First-principles data

Task: estimate the PBEsol on r2SCAN geometries result for Ru diffusion by exchange with a vacancy in HfC (space group Fm-3m) (at a C lattice site with a paired C vacancy, rich limits bounded by the pure elements or by spontaneously forming vacancies, no competing compounds included) (remark: the same calculation in r2SCAN missed its lab check; diffusion in real samples may be far faster).
Answer: activation energy for diffusion including vacancy formation in the hafnium-rich limit 2.01 eV and activation energy for diffusion including vacancy formation in the carbon-rich limit 3.22 eV

Task: estimate the RPBE on r2SCAN geometries result for Si diffusion by exchange with a vacancy in ZrC (space group Fm-3m) (at a Zr lattice site with a paired Zr vacancy, rich limits bounded by the pure elements or by spontaneously forming vacancies, no competing compounds included) (remark: the same calculation in r2SCAN missed its lab check; a lower path may be missing; diffusion in real samples may be far faster).
Answer: activation energy for diffusion including vacancy formation in the zirconium-rich limit 8.25 eV and activation energy for diffusion including vacancy formation in the carbon-rich limit 7.38 eV

Task: estimate the PBEsol on r2SCAN geometries result for Hf diffusion by exchange with a vacancy in Re (space group P6<sub>3</sub>/mmc) (Re-site substitutional–vacancy pair, vacancy also on the Re site) (remark: the same calculation in r2SCAN missed its lab check on differences between solutes).
Answer: diffusion activation energy at the equilibrium vacancy concentration 4.72 eV and activation energy for diffusion with a frozen-in vacancy concentration 1.22 eV

Q: What does optB86b-vdW on r2SCAN geometries give for Os diffusion by exchange with a vacancy in NiAl (space group Pm-3m) (Os_Al + V_Al start, lowest-energy pair with Os on the Ni site, rich limits from the elemental phases or spontaneous vacancy formation, competing phases ignored) (remark: the same calculation in r2SCAN missed its lab check; a lower, disordered structure isn't counted; an upper bound; diffusion in real samples may be far faster)?
A: The activation energy for diffusion including vacancy formation in the nickel-rich limit is 2.45 eV and the activation energy for diffusion including vacancy formation in the aluminum-rich limit is 3.51 eV.

Q: What does PBEsol on r2SCAN geometries give for Os migration by the vacancy mechanism in ZrSi2 (space group Cmcm) (on Zr's site, paired with a vacancy of Zr, axes c < a < b, rich limits set by the pure elements or spontaneous vacancies, ignoring other compounds) (remark: the same calculation in r2SCAN missed its lab check; an upper bound; diffusion in real samples may be far faster)?
A: The activation energy for diffusion including vacancy formation in the zirconium-rich limit is 7.11 eV and the activation energy for diffusion including vacancy formation in the silicon-rich limit is 4.83 eV.

Task: estimate the DFT (r2SCAN) result for Ta diffusion by exchange with a vacancy in NbN (space group P-6m2) (at a Nb lattice site with a paired Nb vacancy, rich limits bounded by the pure elements or by spontaneously forming vacancies, no competing compounds included) (remark: this method missed its lab check; diffusion in real samples may be far faster).
Answer: activation energy for diffusion including vacancy formation in the niobium-rich limit 6.84 eV and activation energy for diffusion including vacancy formation in the nitrogen-rich limit 4.19 eV

Task: estimate the optB86b-vdW on r2SCAN geometries result for Sc diffusion by exchange with a vacancy in TiSi (space group Pnma) (replacing titanium, paired with a titanium vacancy, axes b < c < a, rich limits from the pure elements or spontaneous vacancy formation, competing compounds not considered) (remark: the same calculation in r2SCAN missed its lab check; diffusion in real samples may be far faster).
Answer: activation energy for diffusion including vacancy formation in the titanium-rich limit 6.36 eV and activation energy for diffusion including vacancy formation in the silicon-rich limit 4.81 eV

Q: What does DFT (r2SCAN) give for Pt migration by the vacancy mechanism in Pd2Si (space group P-62m) (on Pd's site, paired with a vacancy of Pd, rich limits set by the pure elements or spontaneous vacancies, ignoring other compounds) (remark: this method missed its lab check; diffusion in real samples may be far faster)?
A: The activation energy for diffusion including vacancy formation in the palladium-rich limit is 2.55 eV and the activation energy for diffusion including vacancy formation in the silicon-rich limit is 1.51 eV.